Compound  Symmetry  Case  Functional  Substitutional energy [eV]
Pt₂MoSi₃  Pmc2₁, #26  cobalt-for-platinum substitution (Co_Pt) (10-fold site), substituted fraction x = 1/8  PET-OMat-S (machine-learned potential)  0.51
InAlP2  Pm  C substituting for P (site 1 of 6), 1 in 12  PBEsol  3.05